compound, space group, method, computed band gap [eV], experiment
RuAgRb2Br6, C2/m, HSE06, 1.83, -
Tl2MnHf2S6, C2/m, HSE06, 2.06, -
Cs2(OH)I, P21/m, HSE06, 4.68, -
B3 aluminum phosphide, -, GW (G0W0@r2SCAN), 2.72, band gap 2.52 eV